DFT-r2SCAN gives BaMgIn6 in No. 123 a real part of the dielectric constant at a wavelength of 633 nm of -6.5 and an imaginary relative permittivity (2nk) at 633 nm of 24.

DFT-r2SCAN predicts that AgHfF5 in No. 71 has a ∂E_g/∂p of -52.7 meV/GPa, a theoretical ∂E_g/∂(ln V) of 2.08 eV, a theoretical change in the smallest direct energy gap per unit volumetric strain of 1.58 eV and a bulk modulus of 39.4 GPa.

r²SCAN+rVV10 gives C18H14BrN3O2S in No. 2 an effective electron mass at 14° to the [101] direction of 3.5 m₀ and a conduction-band effective mass 29° off the bc-plane normal of 7.1 m₀.

r²SCAN+rVV10 predicts that K2PaCl4F2 in No. 12 has a theoretical electronic band gap of 1.25 eV.